Ge4 Si1 Sn1 (P1), In-on-Sn substitution (next to 2 Ge and 2 Si), site fraction 1/4
functional: HSE06
energy of substitution: 0.63 eV

Ca2 Cu3 O5 (Cmmm), Ba-on-Ca substitution, site fraction 1/8
functional: HSE06
energy of substitution: 1.01 eV

FePt2Ni (P4/mmm), Cd substituting for Fe, 1 in 8
functional: r2SCAN
energy of substitution: 0.34 eV

TiPt4Pd3Si8 (Pm), Ga substituting for Pt (site 3 of 4), 1 in 8
functional: PET-OMat-S (machine-learned potential)
energy of substitution: 2.13 eV

Ge3 Si1 (P3m1), Bi-on-Si substitution (site 1 of 4), site fraction 1/12
functional: LDA
remark: doubtful: it includes the strain energy of another functional's geometry
energy of substitution: 1.13 eV

Cu2 S1 Si1 Te3 Zn1 (Cm), Cd-on-Zn substitution, site fraction 1/4
functional: optB88-vdW
remark: doubtful: it includes the strain energy of another functional's geometry
energy of substitution: 0.13 eV

Ce1 In5 Rh1 (P4/mmm), Au-on-Rh substitution, site fraction 1/4
functional: PBEsol
energy of substitution: 0.66 eV

YNi3AuB (P-31m), Ga substituting for B, 1 in 6
functional: PBEsol
energy of substitution: 1.73 eV

Pb2AlTaO6 (R-3), Si substituting for Al, 1 in 4
functional: r2SCAN
energy of substitution: 3.54 eV

stannite Cu2CdSnSe4 (I-42m), Ni substituting for Cu, 1 in 8
functional: MACE-MPA-0+D3(BJ) (machine-learned potential)
energy of substitution: 0.30 eV

Ir1 O2 (P42/mnm), Ti-on-Ir substitution, site fraction 1/8
functional: optB88-vdW
remark: doubtful: it includes the strain energy of another functional's geometry
energy of substitution: -6.59 eV

Ta2PdSe6 (C2/m), P substituting for Se (site 2 of 3), 1 in 18
functional: rVV10
energy of substitution: 1.17 eV

Al7 Ba2 Zn1 (P-4m2), Sr-on-Ba substitution, site fraction 1/8
functional: vdW-DF-cx
remark: doubtful: it includes the strain energy of another functional's geometry
energy of substitution: 0.14 eV

Co1 Se1, S-on-Se substitution in a sheet, site fraction 1/18
functional: SOGGA
energy of substitution: -0.56 eV

In1 La1 Ni2 (Pmma), Mg-on-In substitution, site fraction 1/8
functional: r2SCAN+rVV10
energy of substitution: 0.72 eV

Hf3TiSe8 (P-3m1), As substituting for Se (site 3 of 4), 1 in 24
functional: PET-OMat-S+D3(BJ) (machine-learned potential)
energy of substitution: 1.59 eV

Y5PtSe4 (Fmmm), Te substituting for Se (site 1 of 2), 1 in 12
functional: PBEsol
energy of substitution: 1.29 eV

Ge3 Si3 Ti10 (P-62m), Ga-on-Si substitution, site fraction 1/6
functional: TM
remark: doubtful: it includes the strain energy of another functional's geometry
energy of substitution: 0.88 eV

Ag1 Al1 Te4 Zn2 (I-42m), In-on-Al substitution, site fraction 1/4
functional: PBEsol
energy of substitution: 0.37 eV

N1 Zn3 Zr3 (Fd-3m), Au-on-Zn substitution (12-fold site), site fraction 1/12
functional: PBEsol
energy of substitution: -0.51 eV

Ge8 Nb1 Ti3 (C222), Hf-on-Nb substitution, site fraction 1/4
functional: PBEsol
energy of substitution: -0.20 eV

Mo1 Se8 Ta2 W1 (P3m1), P-on-Se substitution (site 1 of 8), site fraction 1/24
functional: r2SCAN+D3(BJ)
energy of substitution: 1.46 eV

As3 Sb2 Te1 Y6 (P-1), Mo-on-Sb substitution, site fraction 1/6
functional: PET-OMat-S (machine-learned potential)
energy of substitution: 5.94 eV

In2 Te3 (Cm), Se-on-Te substitution (3-fold site), site fraction 1/21
functional: SevenNet-l3i5+D3(BJ) (machine-learned potential)
energy of substitution: -0.32 eV